Compound, Case, Theory, Remark, Result
pristine Ru(0001), "reaction Ta(NMe2)5 → Ta(NMe2)4* + NMe2* (Ta(NMe2)5 = pentakis(dimethylamido)tantalum) at a full inhibitor layer of acetylacetone (enol) (bound by Hacac → C5H7O2* + ½ H2; 2.5 per nm²), 1.57 nm² surface unit cell", optB88-vdW//r²SCAN+rVV10, "not checked against measurements; from a constrained structure, not a true saddle; the inhibitors move aside, over an unknown barrier", "transition-state energy (relative to the separated reactants) 1.48 eV; activation barrier (from the adsorbed state) 2.77 eV; shift of the transition-state energy by the inhibitor (inhibited less uninhibited surface, each at its best site) 3.02 eV"
hydroxylated m-ZrO₂(-111) with 4.5 bridging OH/nm², "reaction O-[C3H9Si]* + MoO2Cl2 → O-MoO2Cl* + [C3H9Si]Cl at a full inhibitor layer of (dimethylamino)trimethylsilane (bound by SiMe3(NMe2) + H* → SiC3H9* + C2H7N; 3.0 per nm²), less one molecule per cell,, 1.33 nm² surface unit cell", r²SCAN+rVV10, not checked against measurements, transition-state energy (relative to the separated reactants) -0.63 eV; activation barrier (from the adsorbed state) 1.31 eV; reaction energy (from the separated reactants to the adsorbed products) -2.13 eV; reaction energy (from the separated reactants to the separated products) -1.24 eV
"model SiOCH: methylated a-SiO₂, 2.8 Si-CH₃ nm⁻², 1.4 OH nm⁻²", "reaction O-H* + RuO4 → O-RuO3(OH)*, 1.45 nm² surface unit cell", HSE06-D3(BJ)//r²SCAN+rVV10, r2SCAN+rVV10 missed its lab check on barriers; one patch of a glass that a learned potential made; the slab may have a lower form, transition-state energy (relative to the separated reactants) 0.84 eV
bare W(110), "reaction HfCp(NMe2)3 → Hf(C5H5)(NMe2)2* + NMe2* (HfCp(NMe2)3 = (cyclopentadienyl)tris(dimethylamido)hafnium) at a full inhibitor layer of acetylacetone (enol) (bound by Hacac → C5H7O2* + ½ H2; 2.7 per nm²), 1.48 nm² cell", optB88-vdW//r²SCAN+rVV10, "not checked against measurements; from a constrained structure, not a true saddle", "transition-state energy (relative to the separated reactants) 5.14 eV; activation barrier (from the adsorbed state) 6.12 eV; shift of the transition-state energy by the inhibitor (inhibited less uninhibited surface, each at its best site) 7.38 eV"
amorphous Al2O3 with 7.2 OH per nm², "reaction MoF6 → MoF5* + F* at a full inhibitor layer of (dimethylamino)trimethylsilane (bound by SiMe3(NMe2) + H* → SiC3H9* + C2H7N; 2.7 per nm²), 1.11 nm² cell", optB88-vdW//r²SCAN+rVV10, not checked against measurements; one patch of a glass that a learned potential made; the slab has a lower form, "transition-state energy (relative to the separated reactants) 1.81 eV; activation barrier (from the adsorbed state) 2.44 eV; shift of the transition-state energy by the inhibitor (inhibited less uninhibited surface, each at its best site) 3.44 eV; reaction energy (from the separated reactants to the adsorbed products) -0.10 eV"
hydrogenated amorphous silicon carbonitride (SiCN:H) with 39% H (modelled as Si36N22C28H54), "reaction Si-CH3 + HF → Si-F + CH4 of one molecule with one Si-CH3 bond, at one 1.87 Å bond picked for a low transition state, with the attacked Si bonded to 2 N and 2 C, and the leaving C to 3 H and 1 Si at angles of 110°, 111° and 113° to the bond", rev-vdW-DF2 on r²SCAN+rVV10 geometries, "barely checked against measurements; the glass is a bond-switching model; other bonds change too; probably about 0.2 eV too low, to judge by coupled cluster on molecules", transition-state energy (relative to the free gas and the empty glass) 1.01 eV; activation barrier (from the molecule's lowest state beside the bond) 1.70 eV
amorphous Si3N4 with 4.3 NH2 and 4.3 NH per nm², "reaction [C11H19O2]* + HfCl4 → Cl* + [C11H19O2]HfCl3 at a full inhibitor layer of 2,2,6,6-tetramethyl-3,5-heptanedione (enol) (bound by Hthd + NH2* → C11H19O2* + NH3; 1.7 per nm²), 1.16 nm² cell", rev-vdW-DF2//r²SCAN+rVV10, "not checked against measurements; from a constrained structure, not a true saddle; its edge-sharing tetrahedra may be unusually reactive; one patch of a glass that a learned potential made; the slab has a lower form", transition-state energy (relative to the separated reactants) 2.86 eV; activation barrier (from the adsorbed state) 3.22 eV
TiN(100) (clean surface), "reaction [C5H4N]* + Ru(chd)(CO)3 → [C5H4N]Ru(chd)(CO)2* + CO (Ru(chd)(CO)3 = tricarbonyl(1,3-cyclohexadiene)ruthenium) at a full inhibitor layer of pyridine (bound by pyridine → C5H4N* + ½ H2; 4.5 per nm²), 1.78 nm² surface unit cell", optB88-vdW//r²SCAN+rVV10, "not checked against measurements; from a constrained structure, not a true saddle", transition-state energy (relative to the separated reactants) 5.82 eV
pristine Cu(111), "reaction Ru(tmm)(CO)3 → Ru(tmm)(CO)2* + CO* (Ru(tmm)(CO)3 = tricarbonyl(trimethylenemethane)ruthenium) at a full inhibitor layer of ethanol (bound by EtOH → C2H5O* + ½ H2; 4.7 per nm²), less one molecule per cell,, 1.48 nm² surface unit cell", optB88-vdW//r²SCAN+rVV10, "not checked against measurements; the inhibitors move aside, over an unknown barrier; the top may be a constrained point on the way into the layer", "transition-state energy (relative to the separated reactants) 0.73 eV; shift of the transition-state energy by the inhibitor (inhibited less uninhibited surface, each at its best site) 0.77 eV"
amorphous HfO₂ with 6.7×10¹⁴ OH/cm², "reaction HfCl4 → HfCl3* + Cl* at a full inhibitor layer of butylamine (bound by BuNH2 + OH* → C4H10N* + H2O; 4.2 per nm²), 1.19 nm² surface unit cell", ωB97M-V//r²SCAN+rVV10, "not checked against measurements; from a constrained structure, not a true saddle; one patch of a glass that a learned potential made; other bonds change too", "transition-state energy (relative to the separated reactants) -1.80 eV; shift of the transition-state energy by the inhibitor (inhibited less uninhibited surface, each at its best site) 0.75 eV"
organosilicate glass (SiCOH) with one methyl group to three Si (modelled as Si30C10O55H30), "reaction Si-O + NH3 → Si-NH2 + H-O of one molecule with one Si-O bond, at one 1.63 Å bond picked for a low transition state, with the attacked Si bonded to 4 O, and the leaving O to 2 Si at an angle of 126° to the bond", PBE0-D3(BJ) on r²SCAN+rVV10 geometries, "barely checked against measurements; the glass is a bond-switching model; probably about 0.2 eV too low, to judge by coupled cluster on molecules", transition-state energy (relative to the free gas and the empty glass) 0.56 eV; activation barrier (from the molecule's lowest state beside the bond) 0.98 eV
pristine Mo(110), "reaction Mo(PhEt)2 → C16H19Mo* + H* (by C-H scission; Mo(PhEt)2 = bis(ethylbenzene)molybdenum) at a full inhibitor layer of acetylacetone (enol) (bound by Hacac → C5H7O2* + ½ H2; 3.3 per nm²), less one molecule per cell,, 1.54 nm² surface unit cell", r²SCAN+rVV10, not checked against measurements, "transition-state energy (relative to the separated reactants) 0.01 eV; activation barrier (from the adsorbed state) 0.95 eV; shift of the transition-state energy by the inhibitor (inhibited less uninhibited surface, each at its best site) 3.54 eV; reaction energy (from the separated reactants to the adsorbed products) -1.31 eV"
amorphous Ta₂O₅ with 4.7×10¹⁴ OH/cm², "reaction O-H* + MoO2Cl2 → O-MoOCl2(OH)* at a full inhibitor layer of ethanol (bound by EtOH + OH* → C2H5O* + H2O; 4.7 per nm²), less one molecule per cell,, 1.27 nm² surface unit cell", optB88-vdW//r²SCAN+rVV10, not checked against measurements; one patch of a glass that a learned potential made; the slab has a lower form, "transition-state energy (relative to the separated reactants) -0.54 eV; activation barrier (from the adsorbed state) 0.62 eV; shift of the transition-state energy by the inhibitor (inhibited less uninhibited surface, each at its best site) 1.00 eV; reaction energy (from the separated reactants to the adsorbed products) -0.73 eV"
amorphous TiO₂ with 4.1×10¹⁴ OH/cm², "reaction O-H* + MoO2Cl2 → O-MoO2Cl* + HCl at a full inhibitor layer of 3-hexyne (bound by hexyne + H* → C6H11*; 2.7 per nm²), 1.46 nm² surface unit cell", HSE06-D3(BJ)//r²SCAN+rVV10, not checked against measurements; an unconfirmed saddle; one patch of a glass that a learned potential made, "transition-state energy (relative to the separated reactants) -0.73 eV; activation barrier (from the adsorbed state) 0.07 eV; shift of the transition-state energy by the inhibitor (inhibited less uninhibited surface, each at its best site) 0.33 eV"